Computed values

[GAM] beta-Sr2GeN2(110) slab, slab thickness = 9.7 Å: E_vac − E_VBM = 2.65 eV
[r2SCAN+rVV10] orthorhombic AgInSe2(100) slab, slab thickness = 11.0 Å: E_vac − E_VBM = 5.80 eV
[r2SCAN+D3(BJ)-ATM] ordered Ba0.5Ca0.5Te2(100) slab in P4/nbm, slab thickness = 3.4 Å: E_vac − E_VBM = 4.69 eV
[revTPSS] CaMg2S3(11-20) slab in P-3m1, slab thickness = 9.4 Å: E_vac − E_VBM = 4.70 eV